Simulation summary

niobium oxide arsenate [P4/nmm, no. 129], Ge_As center, 1 in every 4 substituted / LDA / theoretical widest gap near the Fermi level: 3.452 eV / theoretical gap between filled and empty levels: 0.000 eV